[HSE] MoSi2-type AlAu2 [I4/mmm]: formation energy = -0.33 eV per atom [experiment: AlAu2 (phase not stated): formation enthalpy -25 kcal/mol (298 K)]
[optPBE-vdW] VAs (vanadium arsenide) [I4_1md]: lowest optical phonon at the zone centre (negative if imaginary) = 151.1 cm⁻¹
[HSE] YPd5Sb [P4/mmm]: elastic constant C33 = 183.9 GPa, elastic constant C44 = 64.08 GPa, Poisson's ratio (Hill average) = 0.341, longitudinal speed of sound in a polycrystal = 4.474 km/s, transverse speed of sound in a polycrystal = 2.200 km/s, elastic Debye temperature = 280.7 K
[SG4] K3F2Br [Immm]: shear modulus (Hill average) = 10.10 GPa, Young's modulus (Hill average) = 25.91 GPa, Poisson's ratio (Hill average) = 0.282, longitudinal speed of sound in a polycrystal = 3.620 km/s, transverse speed of sound in a polycrystal = 1.995 km/s
[DD-RSH-CAM] CdPbF6 [R-3], ε_biax = +3% in the (0001) plane: calculated band gap = 7.58 eV
[HSEsol] AuAg2Zn [I-4m2], with the lattice vectors of AuCu2Zn: density of states within about 0.2 eV of the Fermi level = 0.212 states/eV per atom, mean Fermi velocity = 15.15 10⁵ m/s
[GGA-PBEsol] Sr3NiO4 [R-3c]: elastic constant C44 = 46.19 GPa, highest zone-centre vibration of the computed cell = 632.5 cm⁻¹, largest spin moment on one atom = 1.238 μB, Poisson's ratio (Hill average) = 0.270, longitudinal speed of sound in a polycrystal = 5.503 km/s, transverse speed of sound in a polycrystal = 3.088 km/s
[r²SCAN] NbW5Ta2 [I4/mmm]: density = 17.25 g/cm³, mean distance to the nearest neighbour = 2.780 Å, lattice constant a = 6.419 Å, lattice constant c = 6.422 Å, mean distance from the Ta site to its 8 nearest neighbours = 2.780 Å
[MEAM (force field)] cubic Laves phase TiCo2, +1.8% [001]/[110] shear strain (remark: without LO-TO splitting): highest zone-center phonon frequency = 396 cm⁻¹
[PBEsol+D3(BJ)] Be2Cd3STe4 [Imm2]: hole mass (harmonic mean over directions) = 0.449 m_e
[HSE] MgZnSSe [Pmm2]: calculated smallest direct gap = 3.149 eV
[HSE03] Hg5SSe4 [I-4m2], with the lattice vectors of Cd5SSe4: calculated band gap = 0.00 eV
[MS0] WNb [Fd-3m]: density of states within about 0.2 eV of the Fermi level = 0.632 states/eV per atom, mean Fermi velocity = 7.473 10⁵ m/s
[MACE-MPA-0 (machine-learned potential)] ZrPtGe2 [P4/nmm]: shear modulus (Hill average) = 74.23 GPa, Young's modulus (Hill average) = 188.7 GPa, elastic constant C11 = 230.2 GPa, elastic constant C12 = 123.6 GPa, elastic constant C13 = 95.13 GPa, elastic constant C33 = 171.2 GPa
[r²SCAN+SOC] BaInN [P4/nmm]: density of states within about 0.4 eV of the Fermi level = 0.212 states/eV per atom
[PBEsol+SOC] orthorhombic copper germanate [Pmma] (remark: not the ground state): net magnetic moment = 0.19 μB per atom